Computed values

SevenNet-l3i5 (machine-learned potential) run on RuCoSi4 (R-3m), pressurized to 16 GPa (remark: doubtful: it relaxed to a cell whose proportions differ from the given one's by over 8%) finished: volume = 12.7 Å³/atom